{"formula": "hexagonal GaNbC2", "sg": "P63mc", "xc": "GGA-PBEsol", "K0 [GPa]": 158}
{"formula": "MoCrSi2", "sg": "P21", "case": "-2.4% biaxial strain in the (001) plane", "xc": "GGA-PBE", "remark": "doubtful", "largest local spin magnetic moment μ_spin [Bohr magnetons]": 1.319}